Simulation summary

| Formula | Space group | System | Theory | Remark | Result |
|---|---|---|---|---|---|
| TaTiW2 | Fm-3m | - | DFT-r2SCAN | - | density of states within about 0.4 eV of the Fermi level 1.125 states/eV per atom |
| Co10CuPd | Cm | - | MS-B86bl | - | density of states within about 0.4 eV of the Fermi level 0.829 states/eV per atom; spin polarisation near the Fermi level -65.56 %; largest spin moment on one atom 1.834 μB |
| ordered Sn0.5Ge0.5Se0.5Te1.5 | Cmc21 | - | rev-vdW-DF2 | - | density of states within about 0.4 eV of the Fermi level 0.419 states/eV per atom |
| AgAl2NiRu2 | P4mm | P = 5 GPa | DFT-r2SCAN | - | density of states within about 0.4 eV of the Fermi level 0.766 states/eV per atom |
| Ca3GeNi7Si | R-3m | R-3m site ordering, fraction of unlike pairs = 100% | DFT-HSE06 | - | density of states within about 0.4 eV of the Fermi level 0.361 states/eV per atom |
| AgO5Te2 | C2/c | biaxial ε_∥ = -1.6%, (001) plane | EV93 | - | density of states within about 0.4 eV of the Fermi level 0.245 states/eV per atom |
| V2Nb2S5Se3 | Pm | spins ferromagnetic | rev-vdW-DF2 | - | density of states within about 0.4 eV of the Fermi level 0.595 states/eV per atom; spin polarisation near the Fermi level 11.13 %; largest spin moment on one atom 0.789 μB |
| Al4Co10NiPt | Imm2 | - | DFT-r2SCAN | doubtful: the cells may be in different spin or electronic states, so their differences needn't come from the stated change | density of states within about 0.4 eV of the Fermi level 0.889 states/eV per atom; spin polarisation near the Fermi level -65.57 %; largest spin moment on one atom 1.673 μB |
| Ta2NbS4 | Pm | - | DFT-r2SCAN | - | density of states within about 0.4 eV of the Fermi level 0.395 states/eV per atom |
| ordered MgHf0.5Zr0.5RhGa | P-4m2 | P-4m2 site ordering, fraction of unlike pairs = 67% | BEEF-vdW | - | density of states within about 0.4 eV of the Fermi level 0.579 states/eV per atom; energy relative to the P-4m2 order with 100% unlike pairs 41.87 meV/atom |
| AlAs3GaIn4N3 | Cm | - | rMS-RPBEl | - | density of states within about 0.4 eV of the Fermi level 0.158 states/eV per atom |
| Pt2Ti | I41/amd | - | OFR2 | - | density of states within about 0.4 eV of the Fermi level 0.918 states/eV per atom |